First-principles data

α-quartz GeO2 (space group P3121), vacancy of O next to interstitial H, charge 0, spin 1/2, about C1 symmetry, nucleus: Ge with 3 O at 1.78 to 2.17 Å, 2.78 Å from the atom with the most spin by r2SCAN on HSE06 geometries (remark: this charge is never the stable one) → ⁷³Ge quadrupolar coupling constant -98.7 MHz, atomic spin population (Voronoi partitioning) 0.206 electrons